Calculated properties

Compound, Symmetry, Case, Method, Remark, Result
amorphous indium gallium zinc oxide with an atomic ratio of In:Ga:Zn = 1:1:2, -, "Ga atom (with a share of the trapped electrons; neighbours O at 1.89, 1.92 and 1.93 Å; nearest metal Ga at 2.47 Å; 1.39 Å from the defect) at an O vacancy (charge 0; the missing O was bonded to 2 Ga and 1 Zn; nearest metals Ga at 1.4 Å, Ga at 1.4 Å, Zn at 2.1 Å, In at 3.1 Å and Zn at 3.2 Å)", r2SCAN ΔSCF, not checked against measurements; a learned potential made the glass, core-level Ga 2p binding-energy shift (relative to its element's mean in the defect-free film) 0.11 eV
β-gallium sesquioxide, "C2/m, no. 12", "missing O atom (v_O), charge 0, on the O site with 3 Ga at 1.84 to 1.94 Å, atom: Ga with 3 O at 1.88 to 1.93 Å and 1 Ga at 2.51 Å, 1.6 Å from the defect", HSE06 ΔSCF on r2SCAN geometries, "such values missed their lab check, which had only other elements", core-level Ga 2p binding-energy shift (relative to the same site in the perfect crystal) -0.42 eV; core-level Ga 2p binding-energy shift (relative to the mean over Ga's sites in the perfect crystal) -0.38 eV
"a-InGaZnO4 (low density, 4.75 g/cc)", -, "Ga atom (with a share of the trapped electrons; neighbours O at 1.84, 1.89 and 1.92 Å; nearest metal In at 2.62 Å; 3.68 Å from the defect) at interstitial H (charge -1; as a hydroxyl; nearest metals Ga at 2.4 Å, Zn at 2.5 Å, In at 2.5 Å, Zn at 3.0 Å and In at 3.0 Å)", r2SCAN ΔSCF, "not checked against measurements; a learned potential made the glass; it may ionize in a larger cell; metals trap two of the electrons, and in HSE06 such forms are almost never as stable as charge +1; without the cell's charged background, about 0.2 eV higher per unit of positive charge", core-level Ga 2p binding-energy shift (relative to its element's mean in the defect-free film) -0.95 eV
amorphous ternary oxide containing indium and gallium in a mole ratio of 3 to 1, -, "Ga atom (neighbours O at 1.88, 1.90, 1.93, 1.95 and 2.12 Å; nearest metal In at 3.05 Å), non-defective cell, melt-quench realization 1", r2SCAN ΔSCF, not checked against measurements; a learned potential made the glass, core-level Ga 2p binding-energy shift (relative to its element's mean in the defect-free film) -0.33 eV
amorphous indium gallium zinc oxide with an atomic ratio of In:Ga:Zn = 3:1:2, -, "Ga atom (neighbours O at 1.94, 1.99, 1.99, 2.11 and 2.13 Å; H at 1.71 Å; nearest metal Ga at 2.87 Å; 1.71 Å from the defect) at an O vacancy holding two H (charge 0; as two H on metals; the missing O was bonded to 2 In and 1 Ga; nearest metals In at 1.8 Å, Ga at 2.1 Å, In at 2.4 Å, Ga at 3.1 Å and Zn at 3.4 Å)", r2SCAN ΔSCF, not checked against measurements; a learned potential made the glass; includes a lasting rearrangement of the glass, core-level Ga 2p binding-energy shift (relative to its element's mean in the defect-free film) -0.22 eV
SiO2/GaN structure with polar interfaces, -, Ga atom (bonded to 3 N at 1.97 to 2.10 Å and 1 Ga at 2.67 Å; 1.8 Å from the defect's centre; 5.8 Å into the GaN from the interface at the Ga face (0001) of GaN) at an N vacancy (charge -1; 5.9 Å into the GaN from the interface at the N face (000-1) of GaN) in a stack, r2SCAN ΔSCF on HSE06 geometries, atoms' shifts narrowly missed their lab check; one small model of the interface, core-level Ga 2p binding-energy shift (relative to the mean line inside the GaN without the defect) -0.78 eV
zinc-blende GaAs, F-43m, "B on As's site, charge 0, atom: Ga with 1 B at 2.09 Å and 3 As at 2.49 to 2.51 Å, 2.1 Å from the defect", r2SCAN ΔSCF, "such values missed their lab check, which had only other elements; one k-point can split like atoms by about 0.3 eV", core-level Ga 2p binding-energy shift (relative to the perfect crystal) -0.41 eV; initial-state part of the Ga 2p shift (relative to the perfect crystal) -0.39 eV; final-state (screening) part of the Ga 2p shift (relative to the perfect crystal) -0.02 eV
α-gallium mononitride, -, "W replacing Ga (W_Ga), charge +3, atom: Ga with 4 N at 1.91 to 2.08 Å, 3.3 Å from the defect", PBEsol ΔSCF on r2SCAN geometries, "such values missed their lab check, which had only other elements", core-level Ga 2p binding-energy shift (relative to the perfect crystal) 1.35 eV
amorphous In-Ga-Zn oxide (In:Ga:Zn = 1:3:2), -, "Ga atom (with a share of the trapped electrons; neighbours O at 1.83, 1.97 and 2.02 Å; nearest metal In at 2.64 Å; 2.2 Å from the defect) at an O vacancy holding one H (charge -1; as H on metal; the missing O was bonded to 1 In and 3 Ga; nearest metals Ga at 1.8 Å, Ga at 2.2 Å, In at 2.2 Å, Ga at 2.4 Å and Ga at 3.0 Å)", r2SCAN ΔSCF, "not checked against measurements; a learned potential made the glass; metals trap two of the electrons, and in HSE06 such forms are almost never as stable as charge +1; includes a lasting rearrangement of the glass; without the cell's charged background, about 0.2 eV higher per unit of positive charge", core-level Ga 2p binding-energy shift (relative to its element's mean in the defect-free film) -0.41 eV
amorphous In-Ga-Zn oxide (In:Ga:Zn = 4:2:3), -, "Ga atom (neighbours O at 1.82, 1.84 and 1.96 Å; H at 1.59 Å; nearest metal In at 3.20 Å; 1.59 Å from the defect) at an O vacancy holding two H (charge +2; as one H on metal and a hydroxyl; the missing O was bonded to 2 In and 2 Ga; nearest metals Ga at 1.8 Å, Ga at 2.2 Å, In at 2.4 Å, In at 2.5 Å and Zn at 3.5 Å)", r2SCAN ΔSCF, "not checked against measurements; a learned potential made the glass; without the cell's charged background, about 0.2 eV higher per unit of positive charge", core-level Ga 2p binding-energy shift (relative to its element's mean in the defect-free film) 0.59 eV
amorphous In-Ga-Zn oxide (In:Ga:Zn = 1:3:6), -, metal with a share of the trapped electrons at an O vacancy holding one H (charge -1; with two electrons trapped on metals), r2SCAN ΔSCF, "not checked against measurements; a learned potential made the glass; without the cell's charged background, about 0.2 eV higher per unit of positive charge; some sites may ionize in a larger cell; some sites aren't minima in HSE06; some sites include a lasting rearrangement of the glass; most sites are probably less stable than at charge +1", "core-level Ga 2p binding-energy shift (relative to its element's mean in the defect-free film, mean over 7 sites where that is Ga) -0.49 eV; core-level Ga 2p binding-energy shift (relative to its element's mean in the defect-free film, lowest of 7 sites where that is Ga) -0.80 eV; core-level Ga 2p binding-energy shift (relative to its element's mean in the defect-free film, highest of 7 sites where that is Ga) -0.20 eV"
amorphous ternary oxide containing indium and gallium in a mole ratio of 1 to 1, -, "Ga atom (neighbours O at 1.85, 1.91, 1.93, 1.95 and 1.96 Å; nearest metal Ga at 2.94 Å; 2.54 Å from the defect) at interstitial H (charge +1; as a hydroxyl; nearest metals Ga at 2.5 Å, Ga at 2.6 Å, In at 2.7 Å, In at 3.0 Å and In at 3.0 Å)", LAK ΔSCF on r2SCAN geometries, "not checked against measurements; a learned potential made the glass; without the cell's charged background, about 0.2 eV higher per unit of positive charge", core-level Ga 2p binding-energy shift (relative to its element's mean in the defect-free film) -0.19 eV
amorphous indium gallium zinc oxide with an atomic ratio of In:Ga:Zn = 1:2:1, -, "Ga atom (neighbours O at 1.81, 1.82 and 1.90 Å; H at 1.61 Å; nearest metal Zn at 2.77 Å; 1.61 Å from the defect) at an O vacancy holding one H (charge +1; as H on metal; the missing O was bonded to 1 In, 2 Ga and 1 Zn; nearest metals Ga at 1.8 Å, Ga at 2.1 Å, In at 2.2 Å, Zn at 2.4 Å and Zn at 3.6 Å)", LAK ΔSCF on r2SCAN geometries, "not checked against measurements; a learned potential made the glass; without the cell's charged background, about 0.2 eV higher per unit of positive charge", core-level Ga 2p binding-energy shift (relative to its element's mean in the defect-free film) 0.04 eV
amorphous Ga-Zn oxide (Ga:Zn = 2:1), -, "Ga atom (with a share of the trapped electrons; neighbours O at 1.88, 1.89 and 1.92 Å; nearest metal Ga at 2.41 Å; 4.38 Å from the defect) at interstitial H (charge -1; as a hydroxyl; nearest metals Ga at 2.5 Å, Ga at 2.5 Å, Zn at 2.9 Å, Ga at 3.0 Å and Ga at 3.2 Å)", HSE06 ΔSCF on r2SCAN geometries, "not checked against measurements; a learned potential made the glass; metals trap two of the electrons, and in HSE06 such forms are almost never as stable as charge +1; includes a lasting rearrangement of the glass; without the cell's charged background, about 0.2 eV higher per unit of positive charge", core-level Ga 2p binding-energy shift (relative to its element's mean in the defect-free film) -0.86 eV
amorphous Ga-Zn oxide (Ga:Zn = 5:1), -, nearest metal to an H on metal at an O vacancy holding two H (charge 0), LAK ΔSCF on r2SCAN geometries, not checked against measurements; a learned potential made the glass, "core-level Ga 2p binding-energy shift (relative to its element's mean in the defect-free film, mean over 4 sites where that is Ga) -0.07 eV; core-level Ga 2p binding-energy shift (relative to its element's mean in the defect-free film, lowest of 4 sites where that is Ga) -0.30 eV; core-level Ga 2p binding-energy shift (relative to its element's mean in the defect-free film, highest of 4 sites where that is Ga) 0.13 eV; scatter (1σ) of the core-level Ga 2p binding-energy shift (over 4 sites where that is Ga) 0.22 eV"